{"compound": "bare TiN(100) slab", "system": "reaction [C3H5O]* + Ru(tmm)(CO)3 → [C3H5O]Ru(tmm)(CO)2* + CO (Ru(tmm)(CO)3 = tricarbonyl(trimethylenemethane)ruthenium) at a full inhibitor layer of acetone (bound by acetone → C3H5O* + ½ H2; 3.4 per nm²), less one molecule per cell,, 1.78 nm² cell, gas at 10 Pa", "method": "transition-state theory on r2SCAN+rVV10", "remark": "not checked against measurements; with estimated vibrations", "Arrhenius activation energy for reaction from the adsorbed state (250 °C) [eV]": 1.51, "log₁₀ of the Arrhenius prefactor for the surface reaction starting from the adsorbed state, in s⁻¹, at 250 °C": 13.1, "log10(k/s⁻¹) from the adsorbed state at 250 °C": -1.4, "lg(k_rev/s⁻¹), T = 250 °C": 8.4, "kB T² d ln k_des/dT for the gaseous product at 250 °C [eV]": 0.35, "log10(ν_des / s⁻¹) of the gaseous product at 250 °C": 16.1}
{"compound": "amorphous SiO₂ with 4.1×10¹⁴ OH/cm²", "system": "reaction O-H* + GaCl3 → O-GaCl2* + HCl at a full inhibitor layer of (dimethylamino)trimethylsilane (bound by SiMe3(NMe2) + H* → SiC3H9* + C2H7N; 2.8 per nm²), 1.45 nm² cell, gas at 10 Pa", "method": "transition-state theory on r2SCAN+rVV10", "remark": "not checked against measurements; includes a rearrangement of the surface; one patch of a glass that a learned potential made; the slab has a lower form; with estimated vibrations", "Arrhenius activation energy for reaction from the adsorbed state (250 °C) [eV]": 0.79, "log₁₀ of the Arrhenius prefactor for the surface reaction starting from the adsorbed state, in s⁻¹, at 250 °C": 13.1, "log10(k/s⁻¹) from the adsorbed state at 250 °C": 5.5, "lg(k_rev/s⁻¹), T = 250 °C": 11.2, "log10 of the reaction probability at 250 °C": -5.8}
{"compound": "bare Ru(0001)", "system": "reaction CoCp2 → C10H9Co* + H* (by C-H scission; CoCp2 = bis(cyclopentadienyl)cobalt) at a full inhibitor layer of bis(dimethylamino)dimethylsilane (bound by SiMe2(NMe2)2 → SiC6H17N2* + ½ H2; 1.9 per nm²), less one molecule per cell,, 1.57 nm² cell, gas at 10 Pa", "method": "transition-state theory on rev-vdW-DF2//r2SCAN+rVV10", "remark": "not checked against measurements; assumes that the H is carried off; with estimated vibrations", "log10 of the net turnover frequency in s⁻¹ at 150 °C, neglecting competing reactions": 4.3, "log10 of the net turnover frequency in s⁻¹ at 250 °C, neglecting competing reactions": 4.2, "log10 of the net turnover frequency in s⁻¹ at 350 °C, neglecting competing reactions": 4.2}
{"compound": "aminated monoclinic HfO2(001), with 3.8 bridging NH2 and 3.8 bridging OH per nm²", "system": "reaction O-H* + Ru(tmm)(CO)3 → O-Ru(CO)3(tmm·H)* (Ru(tmm)(CO)3 = tricarbonyl(trimethylenemethane)ruthenium), 1.06 nm² cell", "method": "HSE06-D3(BJ)//r2SCAN+rVV10", "remark": "r2SCAN+rVV10 missed its lab check on barriers; a lower path may exist; crowded by its periodic images; the slab has a lower form", "ETS relative to the separated reactants [eV]": 1.87}
{"compound": "bare copper(111)", "system": "reaction [C4H7O2]* + Ru(tmm)(CO)3 → [C4H7O2]Ru(tmm)(CO)2* + CO (Ru(tmm)(CO)3 = tricarbonyl(trimethylenemethane)ruthenium) at a full inhibitor layer of butanoic acid (bound by nPrCOOH → C4H7O2* + ½ H2; 6.1 per nm²), 1.48 nm² cell", "method": "rev-vdW-DF2//r2SCAN+rVV10", "remark": "not checked against measurements; from a constrained structure, not a true saddle", "ETS relative to the separated reactants [eV]": 4.15, "activation energy Ea referenced to the adsorbed state [eV]": 4.48}
{"compound": "bare tungsten(110)", "system": "reaction [C4H9S]* + Mo(C6H6)2 → [C4H9S]Mo(C6H6)* + C6H6 at a full inhibitor layer of butanethiol (bound by BuSH → C4H9S* + ½ H2; 6.1 per nm²), 1.48 nm² cell, gas at 10 Pa", "method": "transition-state theory on rev-vdW-DF2//r2SCAN+rVV10", "remark": "not checked against measurements; a structure isn't fully relaxed; from a constrained structure, not a true saddle; the final products' energy is unknown; with estimated vibrations", "log10 of the net turnover frequency in s⁻¹ at 150 °C, neglecting competing reactions": -105.7, "log10 of the net turnover frequency in s⁻¹ at 250 °C, neglecting competing reactions": -85.7, "log10 of the net turnover frequency in s⁻¹ at 350 °C, neglecting competing reactions": -72.0}
{"compound": "amorphous Al₂O₃ with 7.2×10¹⁴ OH/cm²", "system": "reaction O-H* + MoO2Cl2 → O-MoO2Cl* + HCl at a full inhibitor layer of pinacolborane (bound by HBpin + H* → BC6H12O2* + H2; 2.7 per nm²), 1.11 nm² cell, gas at 10 Pa", "method": "transition-state theory on ωB97M-V//r2SCAN+rVV10", "remark": "not checked against measurements; from a constrained structure, not a true saddle; one patch of a glass that a learned potential made; the slab has a lower form; with estimated vibrations", "log10 of the net turnover frequency in s⁻¹ at 250 °C, neglecting competing reactions": -5.1, "log10 of the net turnover frequency in s⁻¹ at 400 °C, neglecting competing reactions": -4.2, "log10 of the net turnover frequency in s⁻¹ at 550 °C, neglecting competing reactions": -3.6}
{"compound": "Mo native oxide, modeled as a-MoO₃ with 4.1 OH/nm²", "system": "reaction O-H* + MoO2Cl2 → O-MoO2Cl* + HCl at a full inhibitor layer of bis(dimethylamino)dimethylsilane (bound by SiMe2(NMe2)2 + H* → SiC4H12N* + C2H7N; 2.0 per nm²), 1.46 nm² cell, gas at 10 Pa", "method": "transition-state theory on optB88-vdW//r2SCAN+rVV10", "remark": "not checked against measurements; from a constrained structure, not a true saddle; one patch of a glass that a learned potential made; with estimated vibrations", "Arrhenius activation energy for reaction from the adsorbed state (400 °C) [eV]": 0.69, "log10(k/s⁻¹) from the adsorbed state at 400 °C": 8.1, "lg(k_rev/s⁻¹), T = 400 °C": 10.2, "log10 of the reaction probability at 400 °C": -4.6}
{"compound": "bare molybdenum(110)", "system": "reaction MoO2Cl2 → MoO2Cl* + Cl* at a full inhibitor layer of pyridine (bound by pyridine → C5H4N* + ½ H2; 4.6 per nm²), 1.54 nm² cell, gas at 10 Pa", "method": "transition-state theory on rev-vdW-DF2//r2SCAN+rVV10", "remark": "not checked against measurements; the adsorbed precursor is ionized, so this holds only at about one per cell; the product can fall back, so it assumes a further step that takes 1 s; with estimated vibrations", "log10 of the net turnover frequency in s⁻¹ at 250 °C, neglecting competing reactions": -8.3, "log10 of the net turnover frequency in s⁻¹ at 400 °C, neglecting competing reactions": -9.7, "log10 of the net turnover frequency in s⁻¹ at 550 °C, neglecting competing reactions": -10.5}
{"compound": "Si(100)-(2×1) with H-Si-Si-H surface dimers (one H per dimer atom)", "system": "reaction Si-H* + NiCp2 → Si-Ni(C5H5)* + CpH (NiCp2 = bis(cyclopentadienyl)nickel), 1.18 nm² cell", "method": "rev-vdW-DF2//r2SCAN+rVV10", "remark": "r2SCAN+rVV10 missed its lab check on barriers; a spin crossing wasn't calculated; its electronic state is in doubt", "activation energy Ea referenced to the adsorbed state [eV]": 0.71, "ETS relative to the separated reactants [eV]": 0.23}